DFT results

compound; space group; case; functional; remark; result
IrB; Cmcm; (100) surface, 8.1 Å film; HSE; doubtful: it includes the strain energy of another functional's geometry; surface formation energy 2.68 J m⁻²
C15 Cr2Hf; -; neutral Cr vacancy (V_Cr), 24-atom host supercell, Hf-rich regime; HSE; doubtful: it includes the strain energy of another functional's geometry; formation energy 4.30 eV
monoclinic Zn5CdO6; Cm; neutral O vacancy (V_O) (site 6 of 6), periodic cell with 24 atoms; B3PW91; -; "calculated maximum gap around the Fermi energy 2.090 eV; calculated occupied-unoccupied gap 2.090 eV"
monoclinic ScAs3S6; P2_1/m; Sb substituting for As (Sb_As) (site 3 of 3), substitution level 1/12; HSE06+D3(BJ); doubtful: it includes the strain energy of another functional's geometry; ΔE_sub -0.46 eV
Ti4CuGaN2; P-6m2; Mn substituting for Cu, 1 in 4; optB86b-vdW; -; "N(E) within ~0.4 eV of EF 0.617 states/eV per atom; spin polarisation in the vicinity of the Fermi level -4.37 %; M_tot per cell 2.853 Bohr magnetons; maximum atom-resolved spin moment 3.027 Bohr magnetons"
orthorhombic Pt2Co; Cmcm; -; r²SCAN-L; -; "N(E) within ~0.2 eV of EF 0.936 states/eV per atom; spin polarisation in the vicinity of the Fermi level -47.54 %; maximum atom-resolved spin moment 1.963 Bohr magnetons"
Cu2Sb2Se5; -; nanosheet; HSE; -; work function φ 5.83 eV
hexagonal Ag7Pd2; P-62m; -; mBEEF; -; N(E) within ~0.4 eV of EF 0.288 states/eV per atom